Calculated properties

Cu3Fe in I4/mmm, constrained to the FeIr3 lattice; SevenNet-l3i5 (machine-learned potential); bulk modulus K: 102 GPa
FeSc2BaO6 in R-3; PET-OMat-S (machine-learned potential); frequency of the lowest Γ-point optical mode (negative values denote imaginary frequencies): -39.51 cm-1
AuNi3Se in Pm-3m; r²SCAN; ρ: 9.527 g/cm3; average nearest-neighbor distance: 2.321 angstrom; cell parameter a: 4.287 angstrom; avg. NN distance at the Se site (6 neighbors): 2.144 angstrom
AgAu in Pm-3m; SCAN+rVV10; cell volume per atom: 17.0 Å³ per atom